Calculated properties

ωB97M-V/SMD//B3LYP-D4 with 12 explicit outer waters gives [Ru(H2PO4)2(H2O)4]+ in aqueous media (octahedral, doublet, ligand bound by 2 phosphoryl O, protonated at phosphoryl O ×4; ligand, in any protonation state: phosphate) a summed IAO partial charge of the outer waters of 0.63 e.
ωB97M-V/SMD//B3LYP-D4 with 12 explicit outer waters predicts that [In(C3H4N2)(OH)(H2O)4]²⁺(aq) (octahedral, singlet, ligand bound by 1 ring N, protonated at ring N; ligand, in any protonation state: imidazole) has a summed IAO partial charge of the outer waters of 0.49 e.
ωB97M-V/SMD//B3LYP-D4 with 12 explicit outer waters gives [Ce(NO3)(OH)(H2O)6]+ in aqueous media (tricapped trigonal prismatic, doublet, ligand bound by 2 O; ligand, in any protonation state: nitrate) a summed IAO partial charge of the outer waters of 0.16 e.
ωB97M-V/SMD//B3LYP-D4 with 12 explicit outer waters gives aqueous-phase [WO2(C2H4NO2)(OH)(H2O)] (octahedral, singlet, ligand bound by 1 O on N and 1 carbonyl O, protonated at amide N; ligand, in any protonation state: acetohydroxamate) a summed IAO partial charge of the outer waters of 0.12 e.
ωB97M-V/SMD//B3LYP-D4 with 12 explicit outer waters predicts that [Ti(C2H5NO2)(OH)3(H2O)2]+ in aqueous media (octahedral, singlet, ligand bound by 1 carboxyl O, protonated at amine N; ligand, in any protonation state: glycinate) has a summed IAO partial charge of the outer waters of 0.34 e.
ωB97M-V/SMD//B3LYP-D4 with 12 explicit outer waters gives [RuF(H2O)5]3+ (solvent: water) (octahedral, triplet) a summed IAO partial charge of the outer waters of 1.21 e.
ωB97M-V/SMD//B3LYP-D4 with 12 explicit outer waters predicts that [Au(C2H7NO)(H2O)3]3+ (solvent: water) (square planar, singlet, ligand bound by 1 amine N, protonated at alcohol O; ligand, in any protonation state: ethanolamine) has a summed IAO partial charge of the outer waters of 0.88 e.
ωB97M-V/SMD//B3LYP-D4 with 12 explicit outer waters predicts that [HfF(OH)(H2O)5]²⁺(aq) (pentagonal bipyramidal, singlet) has a summed IAO partial charge of the outer waters of 0.74 e.
ωB97M-V/SMD//B3LYP-D4 with 12 explicit outer waters predicts that the HfCl(OH)5²⁻ ion in water solution (octahedral, singlet) has a summed IAO partial charge of the outer waters of -0.64 e.
ωB97M-V/SMD//B3LYP-D4 with 12 explicit outer waters gives aqueous [TiF(OH)3(H2O)2] (octahedral, singlet) a summed IAO partial charge of the outer waters of 0.08 e.
ωB97M-V/SMD//B3LYP-D4 with 12 explicit outer waters gives aqueous-phase [WO2(C2H5O2)(OH)(H2O)] (octahedral, singlet, ligand bound by 1 alcohol O and 1 alcohol OH, protonated at coordinated alcohol O; ligand, in any protonation state: ethylene glycol) a summed IAO partial charge of the outer waters of 0.17 e.
ωB97M-V/SMD//B3LYP-D4 with 12 explicit outer waters predicts that the Cu(C10H12N2O8)²⁻ ion in water solution (octahedral, doublet, ligand bound by 2 amine N and 4 carboxyl O; ligand, in any protonation state: ethylenediaminetetraacetate) has a summed IAO partial charge of the outer waters of -0.61 e.
ωB97M-V/SMD//B3LYP-D4 with 12 explicit outer waters gives aqueous-phase [Cu(C7H6N2)(OH)] (linear, singlet, ligand bound by 1 ring N, protonated at ring N; ligand, in any protonation state: benzimidazole) a summed IAO partial charge of the outer waters of -0.11 e.
ωB97M-V/SMD//B3LYP-D4 with 12 explicit outer waters gives [Zn(C3H10N2)(H2O)4]²⁺(aq) (octahedral, singlet, ligand bound by 2 amine N; ligand, in any protonation state: 1,3-diaminopropane) a summed IAO partial charge of the outer waters of 0.39 e.
ωB97M-V/SMD//B3LYP-D4 with 12 explicit outer waters gives aqueous-phase [Si(C2H4NO2)2(OH)2] (octahedral, singlet, ligand bound by 2 amine N and 2 carboxyl O; ligand, in any protonation state: glycinate) a summed IAO partial charge of the outer waters of -0.14 e.
ωB97M-V/SMD//B3LYP-D4 with 12 explicit outer waters gives [AlF(OH)(H2O)4]+ in aqueous media (octahedral, singlet) a summed IAO partial charge of the outer waters of 0.38 e.
ωB97M-V/SMD//B3LYP-D4 with 12 explicit outer waters predicts that aqueous [Zn(CHO2)(H2O)5]⁺ (octahedral, singlet, ligand bound by 1 carboxyl O; ligand, in any protonation state: formate) has a summed IAO partial charge of the outer waters of 0.36 e.
ωB97M-V/SMD//B3LYP-D4 with 12 explicit outer waters predicts that aqueous [SbF(OH)5]⁻ (octahedral, singlet) has a summed IAO partial charge of the outer waters of -0.25 e.
ωB97M-V/SMD//B3LYP-D4 with 12 explicit outer waters predicts that aqueous-phase [Sr(OH)2(H2O)5] (pentagonal bipyramidal, singlet) has a summed IAO partial charge of the outer waters of -0.09 e.
ωB97M-V/SMD//B3LYP-D4 with 12 explicit outer waters predicts that [Cr(C3H2O4)(H2O)4]+ in aqueous media (octahedral, quartet, ligand bound by 2 carboxyl O; ligand, in any protonation state: malonate) has a summed IAO partial charge of the outer waters of 0.49 e.
ωB97M-V/SMD//B3LYP-D4 with 12 explicit outer waters gives [Te(C3H2O4)(OH)5]⁻ in aqueous solution (octahedral, singlet, ligand bound by 1 carboxyl O; ligand, in any protonation state: malonate) a summed IAO partial charge of the outer waters of -0.15 e.
ωB97M-V/SMD//B3LYP-D4 with 12 explicit outer waters gives [Cu(C5H5N)(H2O)4]²⁺(aq) (square pyramidal, doublet, ligand bound by 1 ring N; ligand, in any protonation state: pyridine) a summed IAO partial charge of the outer waters of 0.55 e.
ωB97M-V/SMD//B3LYP-D4 with 12 explicit outer waters predicts that aqueous-phase [Zn(C2H3O2)(OH)(H2O)3] (trigonal bipyramidal, singlet, ligand bound by 1 carboxyl O; ligand, in any protonation state: acetate) has a summed IAO partial charge of the outer waters of -0.05 e.
ωB97M-V/SMD//B3LYP-D4 with 12 explicit outer waters predicts that [Ru(CH2N4)(OH)(H2O)4]²⁺(aq) (octahedral, doublet, ligand bound by 1 ring N, protonated at ring N; ligand, in any protonation state: tetrazolate) has a summed IAO partial charge of the outer waters of 0.54 e.
ωB97M-V/SMD//B3LYP-D4 with 12 explicit outer waters gives aqueous [SbF2(OH)4]⁻ (octahedral, singlet) a summed IAO partial charge of the outer waters of -0.13 e.
ωB97M-V/SMD//B3LYP-D4 with 12 explicit outer waters gives aqueous-phase [Cu(NO2)(H2O)3] (roughly tetrahedral, singlet, ligand bound by 1 N; ligand, in any protonation state: nitrite) a summed IAO partial charge of the outer waters of 0.04 e.
ωB97M-V/SMD//B3LYP-D4 with 12 explicit outer waters predicts that [Mn(C6H5O7)(H2O)4]⁻ in aqueous solution (octahedral, sextet, ligand bound by 2 carboxyl O, protonated at alcohol O; ligand, in any protonation state: citrate) has a summed IAO partial charge of the outer waters of -0.16 e.
ωB97M-V/SMD//B3LYP-D4 with 12 explicit outer waters gives aqueous [MnCl(OH)(H2O)4]⁺ (octahedral, quintet) a summed IAO partial charge of the outer waters of 0.39 e.
ωB97M-V/SMD//B3LYP-D4 with 12 explicit outer waters gives aqueous [VO(H3SiO4)(OH)(H2O)3]⁺ (octahedral, singlet, ligand bound by 1 O, protonated at O ×3; ligand, in any protonation state: silicate) a summed IAO partial charge of the outer waters of 0.52 e.
ωB97M-V/SMD//B3LYP-D4 with 12 explicit outer waters predicts that aqueous-phase [Mn(C2O4)(H2O)4] (octahedral, sextet, ligand bound by 2 carboxyl O; ligand, in any protonation state: oxalate) has a summed IAO partial charge of the outer waters of 0.08 e.
ωB97M-V/SMD//B3LYP-D4 with 12 explicit outer waters gives aqueous [Hf(NH3)(OH)4(H2O)] (octahedral, singlet) a summed IAO partial charge of the outer waters of -0.13 e.
ωB97M-V/SMD//B3LYP-D4 with 12 explicit outer waters predicts that the Zn(P2O7)(H2O)4²⁻ ion in water solution (octahedral, singlet, ligand bound by 2 phosphoryl O; ligand, in any protonation state: pyrophosphate) has a summed IAO partial charge of the outer waters of -0.47 e.